DFT results

bare Co(0001), surface Co atom (bonded to 9 Co, and to Si of the adsorbate; level with the adsorbate-free surface's top heavy atom) beside the adsorbed product of the step SiH3(NiPr2) → SiH3* + NiPr2*, coverage 1.19 per nm²; PBEsol ΔSCF on r2SCAN+rVV10 geometries (remark: its lab check passed, but had no case like this; the product may have lower forms; about the mean of a spin-split line); core-level Co 2p3/2 binding-energy shift (relative to the substrate's own line): -0.07 eV